Calculated properties

Crystal; Symmetry; System; Functional; Remark; Result
Mg3SbAs; P3m1, no. 156; ion: Mg, by: vacancy; the learned potential PET-MAD (on structures that it relaxed and DFT didn't); -; "Em for Mg vacancy migration (ML potential) 0.21 eV; activation energy for magnesium migration in all three dimensions by the vacancy mechanism, from a machine-learned interatomic potential 0.57 eV"
Se impurity in Al38Ga6In4N48 strained by −1%; -; -; VASP (PBEsol, Makov-Payne); -; "depth of the thermodynamic transition level ε(+/−) -0.133 eV; defect correlation energy U 0.355 eV"
AcAgTe2; P-42_1m, no. 113; -; DFT-HSE06; -; calculated minimum direct band gap 1.82 eV
PtO2N2Cl6; P2_1/c, no. 14; -; DFT-HSE06; -; calculated minimum direct band gap 2.69 eV
DyCoSi; Pnma, no. 62; (101) facet; DFT-r2SCAN; -; work function Φ 2.89 eV
hBN with C on B(1,2) N(0,1) and O on N(0,2) and Be on B(1,1) at (−0.5, 0)% strain; -; -; r²SCAN Berry phase and orbital centroids; -; Stark dipole Δμ 5.14 D
Ti2GaN; P6_3/mmc, no. 194; helium at an interstitial site; DFT-r2SCAN; -; "binding energy of an extra helium atom to the host lattice -2.68 eV; lattice volume expansion due to a single helium interstitial 5.7 Å3; change in the cell's net magnetic moment due to a single helium interstitial 0.00 μB"
Zr3GeO8; I-42m; -; DFT-r2SCAN; -; "mass per unit volume 5.97 g cm⁻³; cohesive energy (E_coh) 6.91 eV/atom"
MoCoP; Pnma; -; DFT-r2SCAN; the magnetic order is undecided; magnetic moment per atom 0.05 μ_B/atom
MnNiCu; Imm2, no. 44; -; DFT-r2SCAN; -; magnetic moment per atom 0.00 μ_B/atom
KVTeO6; Ima2, no. 46; -; r²SCAN+U; -; magnetic moment per atom 0.00 μ_B/atom
ThNb2Si2C; P4/mmm, no. 123; -; DFT-r2SCAN; -; "mass per unit volume 7.79 g cm⁻³; E_compound − E_competing phases 35 meV/atom; cohesive energy (E_coh) 6.63 eV/atom; N(EF) 0.55 per eV per atom"